Q: What does MEAM (force field) give for 4H-Ag in P63/mmc, no. 194 (initial space group P63/mmc)?
A: The structural energy difference ΔE relative to the fcc phase is 2.32 meV per atom.